According to HSE06, a tantalum substitutional on hafnium (TaHf) in ordered Hf0.5Zr0.5O2 (Pc, monoclinic) (overall spin moment 0 μB when the defect charge is +1, 1 μB when it is 0) (remark: the host also self-traps holes; such energies were too low in their lab check) has a vertical photoluminescence energy for hole capture at charge 0 of 3.73 eV and a vertical optical ionization energy, hole to the valence band, initial charge state +1 of 5.50 eV.